Simulation summary

[r2SCAN+U] BiMn3(BO3)4 (space group C2, no. 5): total magnetic moment per atom = 0.20 Bohr magnetons per atom
[r2SCAN+rVV10] AmSe2Cl2 (space group C2/m, no. 12): total magnetic moment per atom = 0.00 Bohr magnetons per atom